Computed values

formula; symmetry; case; functional; surface energy [J/m²]
AgCuGa2Te2Se2; C2; (120) surface; r²SCAN+rVV10; 0.49
ferberite (WFeO4); -; (010) surface; DFT-r2SCAN; 0.61
FeIrSb5Te; C2/m; (001) surface, no spin; DFT-r2SCAN; 0.90
Al4GaCuSe8(001) surface; #111; -; DFT-r2SCAN; 0.24